First-principles data

| Crystal | System | Functional | Remark | Average interatomic distance in the bonds that stretch [Å] |
|---|---|---|---|---|
| Si(100)-(2×1), with one OH and one H on each dimer, and every OH on the same side of the row | band of the antisymmetric C-H stretch of CH2 bonded to C and N (mixed with the antisymmetric C-H stretch of CH3 bonded to N; the higher in wavenumber of 2 such; one mode per cell) at the reacting site after the step O-H* + Hf(NEtMe)4 → O-Hf(NEtMe)3* + HNEtMe, 1.2 nm² cell | DFT (PBEsol) | the product may have lower forms | 1.111 |